DFT results

clean TiN (100) facet, inhibitor layer of acetone (bound by acetone → C3H5O* + ½ H2), simulation cell cross-section 1.78 nm² by r2SCAN+rVV10 (remark: this method missed its lab check on layers' densities and losses) → reaction energy per newly adsorbed molecule as the surface density rises from 0 to 0.6 molecules/nm² -1.38 eV